With HISS, we obtain for a regular O atom (as a self-trapping site) near the interface of SiO2 on the polar faces of 4H-SiC (1.0 Å into the amorphous SiO2 from interface 1, the Si face, (0001), of 4H-SiC against SiO2, at a site bonded to 2 Si, Fermi level at the VBM of 4H-SiC) (remark: one site in one model; not checked against measurements) a formation energy from the neutral site as built (charge 0) of 0.00 eV.